formula  system  functional  remark  result
BaZnO₂(101̄0) contacted by Mo₂C(101)  -  r2SCAN+rVV10 with HSE06 band edges  this method failed a lab check: a barrier's change between two metals on one substrate  n-SBH 1.48 eV; p-SBH 2.50 eV
monoclinic HfZrO₄(001) [ferroelectric hafnia (100)] contacted by β-W(100)  -  r2SCAN+rVV10 with HSE06 band edges  this method failed a lab check: a barrier's change between two metals on one substrate  n-SBH 1.32 eV; p-SBH 4.40 eV
Au(110)/ML PdSe₂  -  r2SCAN+rVV10 with HSE06 band edges  this method failed a lab check: a barrier's change between two contacts, against spectra  n-SBH 0.826 eV; p-SBH 1.419 eV
LaRu2 on GaN(10-10)  -  r2SCAN with HSE06 band edges  this method failed its lab check  n-SBH 1.35 eV; p-SBH 1.80 eV
La3Sn7 on GaN(10-10)  -  r2SCAN with HSE06 band edges  this method failed its lab check  n-SBH 1.04 eV; p-SBH 2.12 eV
Pnma NiGe(101) on Pmn21 Ag3AsS4(010)  -  r2SCAN+rVV10 with HSE06 band edges  this method failed a lab check: a barrier's change between two metals on one substrate  n-SBH 0.38 eV; p-SBH 1.21 eV
Co(101̄0)/ML WS₂  -  r2SCAN+rVV10 with HSE06 band edges  this method failed a lab check: a barrier's change between two contacts, against spectra  n-SBH 0.707 eV; p-SBH 1.359 eV
Sr₂SnS₄(010) contacted by Pd(111)  -  r2SCAN+rVV10 with HSE06 band edges  this method failed a lab check: a barrier's change between two metals on one substrate  n-SBH 1.28 eV; p-SBH 2.31 eV
NiSi₂(110)/Si(110) interface with Ge substituted for Si  incorporated dose: 1.59x10^14 at/cm2  hybrid DFT (HSE06)  an idealized interface; the same calculation in r2SCAN failed its lab check  electron injection barrier at the contact 0.46 eV; SBH for holes 0.69 eV
VNi₂Ga/SiGe(100) interface  -  r2SCAN with HSE06 band edges  this method failed its lab check  n-SBH 0.61 eV; p-SBH 0.42 eV
Sr₂Nb₂O₇(010) contacted by ScNi₂(110)  -  r2SCAN+rVV10 with HSE06 band edges  this method failed a lab check: a barrier's change between two metals on one substrate  n-SBH -0.02 eV; p-SBH 4.08 eV
Zr5Ge3 on O-terminated diamond(111)  -  r2SCAN with HSE06 band edges  this method failed its lab check  n-SBH 3.45 eV; p-SBH 1.85 eV